DFT results

Sr2YMoO6 (space group P21/c) by r2SCAN+U → opposite-spin valence band edge below the VBM 1.85 eV, fully spin-polarised energy range at the bottom of the conduction band 0.53 eV